Simulation summary

Formula	Case	Theory	Remark	Result
gas-phase reaction Al(N(CH3)2)I2 → AlHI2 + CH3NCH2	-	transition-state theory on ωB97M-V//PBE0-D3(BJ) with Lindemann falloff	this method missed its lab check on main-group rates; the saddle lies below the separated products	log10 of the first-order rate constant in s⁻¹ at 300 °C under 100 Pa of N2 -1.7
F ingress at the Si-terminated (111) face of TiSi2 (C54)	axes a < b < c, 1.5 F atoms/nm², from its most stable site on the surface to that up to 2.15 Å deep	BEEF-vdW + harmonic transition-state theory on rescaled rev-vdW-DF2 geometries and vibrations	not checked against measurements; the clean surface is partly reconstructed	log10 k (k in s⁻¹) at 200 °C -23.3; log10 k (k in s⁻¹) at 300 °C -17.2; log10 k (k in s⁻¹) at 400 °C -12.8
amorphous hydrogenated silicon carbide (a-SiC:H) containing 42 at.% hydrogen (Si40C44H60 model)	reaction Si-H + H2 → Si-H + H2 of one molecule with one Si-H bond, attack at Si bearing 1 H and 3 C, leaving H attached to 1 Si, at one 1.49 Å bond selected for a low-energy TS	transition-state theory on r2SCAN+rVV10	not checked against measurements; the glass is a bond-switching model; other bonds change too; may be several orders of magnitude too high; no tunnelling or back reaction	log10 of the rate constant in s⁻¹ from the pre-reaction complex at 25 °C -26.4; log₁₀ k_eff (effective rate per bond in s⁻¹, equilibrium with 1 bar gas, 25 °C) -32.0
outward hopping of O at the Si termination of NiSi2(111)	2.0 at./nm² of O, subsurface-to-surface migration between the most stable sites, starting depth up to 2.58 Å	RPBE + harmonic transition-state theory on rescaled rev-vdW-DF2 geometries and vibrations	not checked against measurements	log10 k (k in s⁻¹) at 200 °C 2.6; log10 k (k in s⁻¹) at 300 °C 4.4; log10 k (k in s⁻¹) at 400 °C 5.7